Simulation summary

According to B2GP-PLYP-D3(BJ)//ωB97X-D3(BJ), the gas-phase dissociative ionization e⁻ + MoO2Cl2(py) → MoO2Cl2⁺ + pyridine + 2 e⁻ (py: pyridine) (remark: not checked against measurements) has a thermochemical threshold energy at 0 K of 12.84 eV. At the r²SCAN-D4//ωB97X-D3(BJ) level, the gas-phase ion-pair formation e⁻ + PH2(NEt2) → PH(NEt2)⁺ + H⁻ + e⁻ (remark: not checked against measurements) shows a thermochemical threshold energy at 0 K of 8.85 eV. According to PBE0-D3(BJ)//ωB97X-D3(BJ), dissociative attachment of an electron to an isolated La(NH<sub>2</sub>) molecule yielding NH<sub>2</sub>⁻ and atomic La (remark: not checked against measurements; an atom's spin-orbit lowering may be too small) has a thermochemical threshold energy at 0 K of 3.39 eV. According to r²SCAN-D4//ωB97X-D3(BJ), the gas-phase ion-pair formation e⁻ + c-C3F6O → C3F5O⁺ (SMILES FC(F)(F)[C]1OC1(F)F) (rearranged) + F⁻ + e⁻ (parent molecule: hexafluoropropylene oxide) (remark: not checked against measurements) has a thermochemical threshold energy at 0 K of 10.14 eV.